Computed values

| crystal | symmetry | system | functional | remark | formation energy from the elements [eV per atom] |
|---|---|---|---|---|---|
| W3Mo2S7Se3 | Cm | nanosheet, 1 layer | HSE06+D3(BJ) | doubtful: it includes the strain energy of another functional's geometry | -0.77 |
| InGa3Al2N6 | Pmm2 | - | r²SCAN | - | -0.84 |
| perovskite-type cadmium metagermanate | - | - | MACE-MPA-0 (machine-learned potential) | - | -1.49 |
| Sr2Pt2Sn | C2/c | - | rev-vdW-DF2 | doubtful: it includes the strain energy of another functional's geometry | -0.83 |
| Ca2MgO3 | Immm | - | MS-PBEl | doubtful: it includes the strain energy of another functional's geometry | -2.73 |
| AlGa7Ge4O20 | P2 | - | GGA-PBEsol | - | -1.97 |
| MgAu5Cu4 | P4/mmm | - | r²SCAN | - | -0.17 |
| Ti3Ni4Ge2Sn2 | Immm | - | GGA-PBEsol | - | -0.42 |
| Ta4InSe4S4 | F-43m | - | r²SCAN | - | -1.02 |
| Ca3MgO4 | Cmmm | - | vdW-DF-cx | - | -3.13 |
| VPd6Au2 | C2/m | - | SevenNet-l3i5 (machine-learned potential) | - | -0.17 |
| Pt2SSe2Te | Cm | - | rVV10 | - | -0.35 |
| CoNi2Si3 | P21/m | - | GGA-PBEsol | - | -0.58 |
| Ca4Zn4AsP3H4 | Cm | - | r²SCAN | - | -0.82 |
| Ga2Al2N3P | R3m | - | BEEF-vdW | doubtful: it includes the strain energy of another functional's geometry | -0.61 |
| Ti3S4Te2 | C2/m | - | rVV10 | - | -1.16 |